crystal  space group  functional  result
Fr$_{2}$NaPbF$_{6}$  Fm-3m, no. 225  r2SCAN  nearest neighbours (Pb–F) 2.26 Å; nearest neighbours (Na–F) 2.35 Å; nearest neighbours (Fr–F) 3.26 Å
Mg3Pd2PtIn3  P-62m  r2SCAN  nearest neighbours (Mg–Pt) 2.66 Å; nearest neighbours (Mg–Pd) 2.78 Å; nearest neighbours (Pt–In) 2.88 Å
NaNdTe$_{2}$  R-3m, no. 166  r²SCAN+rVV10  nearest neighbours (Nd–Te) 3.17 Å; nearest neighbours (Na–Te) 3.23 Å
BaThS$_{3}$  Pnma, no. 62  r²SCAN+rVV10  nearest neighbours (Th–S) 2.73 Å; nearest neighbours (Ba–S) 3.06 Å
BaMgHF$_{3}$  Cmcm, no. 63  r2SCAN  nearest neighbours (Mg–H) 1.89 Å; nearest neighbours (Mg–F) 1.94 Å; nearest neighbours (Ba–F) 2.64 Å
Rb3Sc3CrSe8  R-3m  r²SCAN+rVV10  nearest neighbours (Cr–Se) 2.60 Å; nearest neighbours (Sc–Se) 2.70 Å; nearest neighbours (Rb–Se) 3.36 Å
Nb2FeCo9  P4/mmm  r2SCAN  nearest neighbours (Co–Co) 2.48 Å; nearest neighbours (Fe–Co) 2.48 Å; nearest neighbours (Nb–Co) 2.54 Å
RbGaP$_{4}$O$_{12}$  C2/m, no. 12  r2SCAN  nearest neighbours (P–O) 1.47 Å; nearest neighbours (Ga–O) 1.92 Å; nearest neighbours (Rb–O) 2.91 Å